{"formula": "Ba2Pd4Sb2Te", "sg": "#164", "xc": "r²SCAN", "enthalpy of formation [eV/atom]": -0.97}